First-principles data

ωB97X-D3(BJ) gives the transition state of the gas-phase ligand exchange SiBr2(CH3)2 + Al(CH3)3 → SiBr(CH3)3 + Al(CH3)2Br (singlet path) a breaking silicon–bromine bond distance of 2.52 Å, a MBO(Si–Br) for the breaking bond of 0.61, a breaking aluminum–carbon bond distance of 2.15 Å, a MBO(Al–C) for the breaking bond of 0.48, a d(Si–C) of the forming bond of 2.13 Å and a Si–C Mayer bond order (forming bond) of 0.71.
ωB97X-D3(BJ) gives the pre-reactive complex for gas-phase ligand exchange between NbBr₅ and SiH(CH₃)₃ to form NbHBr₄ and SiBr(CH₃)₃ (singlet) a silicon–bromine distance for the bond that the reaction forms of 3.71 Å and a Mayer bond order of the new Si–Br bond made by the reaction of 0.00.